r²SCAN+rVV10 gives the (110) surface of Cu2SiTe3 (Cc) a surface energy of 0.5 J/m2.
r2SCAN predicts that a (100) slab of NbZrTe4 (C2/m) has a surface energy of 0.1 J/m2.
r2SCAN gives a (102) slab of Ag3Pd2Li (P4/mmm) a surface energy of 1.1 J/m2.
r2SCAN gives a (121) slab of Fe4YSi2 (Pnnm) a surface energy of 2.0 J/m2.